formula	symmetry	case	method	remark	result
Ta3Nb4Fe	#123	neutral Fe monovacancy, 32-atom cell	GGA-PBEsol	doubtful	net spin magnetization integrated over the cell 1.118 μ_B
α-strontium carbodiimide	-	substitutional Ge on the N site (site 1 of 2), 1 in 16	r2SCAN meta-GGA	-	net spin magnetization integrated over the cell 1 μ_B; maximum local spin moment 0.105 μ_B
TiCoPtAl	#160	-	r2SCANh	-	theoretical largest energy gap near the Fermi level 0.642 eV; theoretical occupied-unoccupied gap 0.642 eV; maximum local spin moment 1.803 μ_B
BaY3Ru	#51	(001)-oriented surface, 19.9 Å film	BEEF-vdW	-	mean density of states in a window of roughly ±0.2 eV centred on E_F 1.123 states/eV per atom
BeGaSiN3	#9	-	r2SCAN meta-GGA	-	V/N 9 Å³ per atom
Mg2YAg	#216	neutral Ag monovacancy, 32-atom cell	MS-PBEl	-	mean density of states in a window of roughly ±0.4 eV centred on E_F 0.580 states/eV per atom
SrAl12	#139	-	r2SCAN meta-GGA	-	unit-cell edge length a 9.334 Å; cell parameter along the c axis 5.390 Å
Au7Ag3	#2	neutral Ag-on-Au antisite defect (site 1 of 4), 30-atom cell, Ag-rich	r2SCAN meta-GGA	-	formation energy E_f -0.2 eV